Within r2SCAN molecular dynamics, one impact of a neutral 15 eV Ar atom on Si(100)-(2×1) with Br-saturated dimers (1 Br on each dimer Si) (incident along the normal, aimed at a point 0.1 Å from the highest atom, which is Br, on a line that passes 0.10 Å from Br 2.1 Å above the top and 0.70 Å from Si at the top, slab at 0 K) (remark: not checked against measurements; one trajectory, not a mean) is found to have a number of target bonds broken and not re-formed of 0.00.

An In atom (bonded to 5 O at 2.07 to 2.18 Å) in amorphous multicomponent oxide with In, Ga and Zn cations in a mole ratio of 2:1:1 (undefected host, quenched structure no. 2) was studied in DFT-r2SCAN (remark: such values missed their lab check, which had only other elements; a learned potential made the glass), where its ¹¹⁵In C_Q equals 135 MHz and its quadrupolar asymmetry equals 0.48.